Calculated properties

r2SCAN meta-GGA run on triclinic Ag₂AuIn₂Sb₂ (space group #2) finished: mean distance from Ag to its 7 nearest neighbours = 2.894 Å
HSE12 run on tetragonal Sr₂MgCu₃As₄ (space group #115), germanium at the arsenic position (Ge_As) (site 2 of 3), 1 in every 16 substituted finished: density of states within about 0.4 eV of the Fermi level = 0.108 states/eV per atom
PET-OMAD-S (machine-learned potential) run on TiMoSi (space group Pnma) finished: bulk modulus = 180 GPa
DFT (PBEsol) run on tetragonal MgHgZn₂Se₄ (space group #121), bismuth at the selenium position (Bi_Se), 1 in every 16 substituted (remark: doubtful) finished: net spin moment of the cell = 0.331 μB, largest spin moment on one atom = 0.076 μB
r2SCAN meta-GGA run on (11-20)-oriented trigonal SrRuNiO₆ surface (space group #149), 7.5-Å-thick slab (remark: doubtful) finished: electron affinity = 5.88 eV
DFT (PBEsol) run on (10-10)-oriented trigonal La₂PdAl₆ surface (space group #164), 10.5-Å-thick slab finished: work function = 3.15 eV
r2SCAN meta-GGA run on willemite-type Zn₂GeO₄, gallium at the germanium position (Ga_Ge), 1 in every 6 substituted finished: lattice constant a = 14.24 Å, lattice constant c = 9.517 Å, mean distance from the doped site to its 4 nearest neighbours = 1.833 Å, change in volume per atom = 0.199 %
DFT (PBEsol) run on FrLuS2, (11-20) film, about 8 Å thick (on the ordered crystal's own axes), with K for the outermost Fr finished: electron affinity = 2.32 eV
r2SCAN meta-GGA run on triclinic RbAuS₂O₈ (space group #2), neutral hydrogen at an interstitial site (Hᵢ), cell size N_atoms = 36 finished: net spin moment of the cell = 1 μB, largest spin moment on one atom = 0.521 μB
HSE06 hybrid DFT run on orthorhombic Sc₈TaSbS₄ (space group #38) finished: density of states within about 0.4 eV of the Fermi level = 0.497 states/eV per atom
HSE12s run on hexagonal YNi₂Zn₃ (space group #191), neutral zinc-on-yttrium antisite (Zn_Y), cell size N_atoms = 36 finished: density of states within about 0.4 eV of the Fermi level = 0.454 states/eV per atom
HSE06 hybrid DFT run on tetragonal Cs₄KCuO₂Se (space group #123) finished: calculated widest gap near the Fermi level = 2.085 eV, calculated gap between filled and empty levels = 2.085 eV
OFR2 run on trigonal Sc₂Ir₃Ga (space group #164), tin at the gallium position (Sn_Ga), 1 in every 6 substituted finished: density of states within about 0.4 eV of the Fermi level = 0.417 states/eV per atom
DFT (PBEsol) run on rhombohedral TaMo₇ (space group #166) finished: elastic constant C33 = 419.1 GPa, elastic constant C44 = 143.4 GPa, Poisson's ratio (Hill average) = 0.299, longitudinal speed of sound in a polycrystal = 6.231 km/s, transverse speed of sound in a polycrystal = 3.336 km/s, elastic Debye temperature = 444.2 K
SevenNet-0 (machine-learned potential) run on orthorhombic Au₃Cu₂ (space group #71) (remark: doubtful: it relaxed to a cell whose proportions differ from the given one's by over 8%) finished: bulk modulus = 133 GPa
DFT (PBEsol) run on Ti2Pd3 (space group C2/m), Mg substituting for Pd (next to 7 Pd and 5 Ti), 1 in 18 finished: substitution energy = 1.00 eV
MS-B86bl run on (110)-oriented orthorhombic CsKAgSb surface (space group #40), 12.8-Å-thick slab (remark: doubtful: it includes the strain energy of another functional's geometry) finished: surface energy = 0.42 J/m2
sX-LDA run on (010)-oriented monoclinic KSnH surface (space group #11), 11.4-Å-thick slab finished: calculated smallest direct gap = 0.613 eV
HSE12+SOC run on Na2ThF6 (space group P-31m), (11-20) surface, 5.6 Å film (remark: doubtful: it includes the strain energy of another functional's geometry) finished: surface energy = 0.32 J/m2
DFT-LDA run on (001)-oriented orthorhombic BaPdZn₂ surface (space group #63), 3.8-Å-thick slab finished: density of states within about 0.2 eV of the Fermi level = 0.231 states/eV per atom
DFT (PBEsol) run on orthorhombic Sr₂Ba₃CaN₂Sb₂ (space group #69) finished: shear modulus (Hill average) = 34.97 GPa, Young's modulus (Hill average) = 83.95 GPa, highest zone-centre vibration of the computed cell = 370.7 cm⁻¹, energy of mixing from SrCa2NSb and SrBa2NSb in the P4/mmm structure = 16.35 meV/atom, Poisson's ratio (Hill average) = 0.200, longitudinal speed of sound in a polycrystal = 4.243 km/s
HSE06 hybrid DFT run on SrZn3 (space group C2/m) finished: density of states within about 0.4 eV of the Fermi level = 0.406 states/eV per atom
DFT (PBEsol) run on (110)-oriented orthorhombic SrCuMnSe₃ surface (space group #63), 3.7-Å-thick slab finished: largest spin moment on one atom = 3.732 μB
HSE06 hybrid DFT run on V₂MoPd, slab model of the (110) surface, ≈11-Å-thick layer finished: work function = 4.41 eV